First-principles data

Sr2CaPd4Sb3 (C222) / r2SCAN+D3(BJ) / density of states within about 0.4 eV of the Fermi level 0.424 states/eV per atom
CaCu2Ga3 (P6/mmm, No. 191) / DFT (PBEsol) / density of states within about 0.4 eV of the Fermi level 0.258 states/eV per atom
CrRh4Ga3 (R-3m), neutral Rh-on-Ga antisite (8-fold site), 32-atom cell / r2SCAN meta-GGA / density of states within about 0.4 eV of the Fermi level 0.533 states/eV per atom / spin polarisation near the Fermi level 42.88 % / net spin moment of the cell 15.83 μB / largest spin moment on one atom 3.121 μB
Zr3Ta3Al2C4 (P3m1, No. 156), neutral Zr vacancy (site 3 of 3), 36-atom supercell / OFR2 / density of states within about 0.4 eV of the Fermi level 0.315 states/eV per atom